DFT results

Cl substituting for Se (site 3 of 4) in W3MoSe8 [Pmm2] (1 in 16) was studied in DFT (PBE) (remark: doubtful: it includes the strain energy of another functional's geometry), where its substitution energy equals 1.17 eV.